DFT results

Q: What does RPBE//r2SCAN+rVV10 give for the reaction P (adatom) + Si (top layer) → P (top layer) + Si (adatom) (an adatom's exchange into the top layer) on clean Si(001)-2×1 (2.36 nm² cell) (remark: not checked against measurements; a bare dimer is flat rather than buckled in some state; the path was followed in a higher electronic state)?
A: The reaction energy is 0.54 eV.

Task: estimate the r2SCAN-D4//ωB97X-D3(BJ) result for the gas-phase oxidative addition Ru(cod)(CO)2 + H2 → RuH2(cod)(CO)2 (cod: 1,5-cyclooctadiene) (remark: the same calculation in ωB97M-V missed its lab check on transition metals' reaction enthalpies).
Answer: reaction enthalpy at 298 K -77.0 kJ/mol

Q: What does r2SCAN on r2SCAN+rVV10 geometries give for a surface C atom (bonded to 3 H, and to C of the adsorbate; 1.3 Å above the adsorbate-free surface's top heavy atom) beside reacted 3-hexyne (turned into C7H13 (with CH3 from the slab, on Si)) on amorphous SiO2 with 4.1 Si-CH3 per nm² (coverage 0.69 per nm²) (remark: one small patch, and a learned potential made the glass; other products may be lower)?
A: The Bader charge of C (ground state) is 0.01 e and the Bader charge of C (with the core hole, counting its charge) is -1.11 e.

Q: What does TASK give for oxygen interstitial near the heterointerface of an amorphous Al2O3 film on amorphous InGaZnO4 (3.9 Å into the amorphous InGaZnO4 from interface 1, bonded to 1 Ga + 2 O at charge +2, bonded to 1 Ga + 2 In at charge -2) (remark: one site in one model; one charge is only metastable; the glass itself may hold the carrier; its depth differs with its charge; the same calculation in HSE06 missed its lab check)?
A: The transition level above valence band of amorphous InGaZnO4 (+2/+1) is -0.65 eV.

Q: What does HSE06 give for substitutional Cl at the O site in a-InGaZnO with In:Ga:Zn = 5:1:6 (at an O site originally bonded to Ga at 1.82 Å, In at 2.13 Å, In at 2.19 Å) (remark: a learned potential made the glass; not checked against measurements; one site in one model; in a larger cell the conduction band may take its electrons)?
A: The transition level below conduction band (+1/-1) is -1.51 eV.

Task: estimate the ωB97M-V//ωB97X-D3(BJ) result for the gas-phase dissociation Ga(MeCp)Me2 → GaMe2 + MeCp (remark: not checked against measurements).
Answer: bond dissociation energy at 0 K 2.86 eV

Task: estimate the r2SCAN result for a Ga atom (bonded to 4 O at 1.80 to 1.90 Å) (the higher in coupling of 2 such) in InGaZnO4 quenched into the amorphous state at 270 K ps⁻¹ (defect-free, quenched sample 7) (remark: such values missed their lab check; a learned potential made the glass).
Answer: quadrupole coupling C_Q of ⁷¹Ga -16.6 MHz and field-gradient asymmetry η 0.75

Task: estimate the ωB97X-D3(BJ) result for the transition state of the gas-phase reaction SiCl3(CH2CH2CH3) + Si(OH)3(Si(OH)3) → Si(OH)3(SiCl2(CH2CH2CH3)) + SiCl(OH)3 (singlet path; second reactant: a molecular model of an oxygen vacancy, which is an Si-Si bond; surface modeled: silica) (remark: another of the model's groups binds in the highest saddle, which may lie too low).
Answer: Si-Cl distance (breaking bond) 2.78 Å, Si-Cl Mayer bond order (breaking bond) 0.31, Si-Si distance (breaking bond) 2.76 Å, Si-Si Mayer bond order (breaking bond) 0.29, Si-Si distance (forming bond) 2.75 Å and Si-Si Mayer bond order (forming bond) 0.41